First-principles data

r2SCAN on HSE06 geometries run on AlN, Vac_N-Ge_Al, charge -3, spin 1/2, about Cs symmetry, nucleus: Al with 3 N at 1.91 to 1.92 Å and 1 Ge at 2.37 Å, 2.37 Å from the atom with the most spin (remark: the isotropic part lacks core polarization) finished: isotropic ²⁷Al hyperfine coupling a = -25.3 MHz, axial ²⁷Al hyperfine coupling b (A∥ = a + 2b) = 1.38 MHz